DFT results

HSE06 hybrid DFT predicts that an iridium substitutional on ruthenium in Y3RuO7 (yttrium ruthenium oxide) (space group C222_1, #20) (1 in 4) (remark: not the ground state) has a substitutional energy of 1.44 eV. r2SCAN+SOC gives a tellurium substitutional on arsenic (site 2 of 2) in As2 Ga3 Sb1 (space group P31m, #157) (1 in 12) (remark: doubtful: it includes the strain energy of another functional's geometry) a substitutional energy of 0.73 eV. r2SCAN+rVV10 gives Cu substituting for Rh in TiVRhGa (space group F-43m) (1 in 8) a substitutional energy of 2.62 eV. PET-OMat-S (machine-learned potential) predicts that In substituting for Cd in TlCdZrF7 (space group Cmcm) (1 in 4) has a substitutional energy of -0.08 eV.